Calculated properties

crystal	space group	case	method	lattice thermal conductivity along the most conductive direction at 300 K (BTE, r2SCAN) [W m-1 K-1]	Tr(κL)/3 of the isotopically pure material at 300 K (BTE, r2SCAN functional) [W m-1 K-1]	four-phonon contribution to the total scattering rate of heat-carrying phonons at 300 K (BTE, r2SCAN) [%]	mean free path above which phonons carry half of the heat at 300 K (Boltzmann transport, r²SCAN) [nm]	lattice thermal conductivity κa at 300 K from r2SCAN BTE calculations [W m-1 K-1]	b-axis lattice thermal conductivity at 300 K from the Boltzmann transport equation with r2SCAN [W m-1 K-1]
monoclinic SrTeO3	P2_1/c, #14	temperature: 300	r2SCAN	2.26	1.97	12.3	19.2	1.65	2.12